* GaAl₄As₂Sb₃ (I-4m2), (100) facet, 6.3 Å slab: DFT (r2SCAN) ionization potential (IP) 5.07 eV
* ScInGa₂N₄ (C2/m), cadmium-for-gallium substitution (Cd_Ga), 1 in every 8 substituted: rVV10 (remark: doubtful: it includes the strain energy of another functional's geometry) substitutional energy 2.26 eV